{"formula": "SnVO3F", "sg": "Pmn21", "xc": "r2SCAN+rVV10", "cell volume per atom [Å3/atom]": 11.5}
{"formula": "CaCu3GeTc3O12", "sg": "R-3", "xc": "r2SCAN+U", "cell volume per atom [Å3/atom]": 10.3}
{"formula": "BaLaMoReO6", "sg": "C2/m", "xc": "HSE06", "cell volume per atom [Å3/atom]": 13.1}
{"formula": "NbIn2Sn", "sg": "P-1", "case": "non-spin-polarized", "xc": "r2SCAN", "cell volume per atom [Å3/atom]": 24.0}
{"formula": "GeAs2S5", "sg": "Pba2", "xc": "r2SCAN+rVV10", "cell volume per atom [Å3/atom]": 24.0}
{"formula": "Ti14W6N21", "sg": "P-31m", "case": "non-spin-polarized", "xc": "r2SCAN", "cell volume per atom [Å3/atom]": 9.8}
{"formula": "Mo3PN4", "sg": "R3m", "xc": "r2SCAN+rVV10", "cell volume per atom [Å3/atom]": 10.6}
{"formula": "CaAlC2", "sg": "P1", "xc": "r2SCAN+rVV10", "cell volume per atom [Å3/atom]": 13.1}
{"formula": "Cr2RuS5", "sg": "C2/c", "xc": "r2SCAN+rVV10", "cell volume per atom [Å3/atom]": 16.4}
{"formula": "MgSe", "sg": "I-4", "case": "non-spin-polarized", "xc": "r2SCAN", "cell volume per atom [Å3/atom]": 28.8}
{"formula": "LaYCo2C2", "sg": "P4_2/mcm", "xc": "r2SCAN", "cell volume per atom [Å3/atom]": 16.4}
{"formula": "Fe3Ru3Ag", "sg": "Pmm2", "xc": "r2SCAN", "cell volume per atom [Å3/atom]": 13.4}
{"formula": "Ti4RuGe", "sg": "P2_1/m", "xc": "r2SCAN", "cell volume per atom [Å3/atom]": 15.4}
{"formula": "Ca2CuSnGeAs", "sg": "R3m", "xc": "r2SCAN", "cell volume per atom [Å3/atom]": 23.2}
{"formula": "Y3MnO6", "sg": "P2/c", "xc": "r2SCAN+U", "cell volume per atom [Å3/atom]": 13.1}
{"formula": "Na2OsF7", "sg": "P63mc", "xc": "r2SCAN", "cell volume per atom [Å3/atom]": 13.8}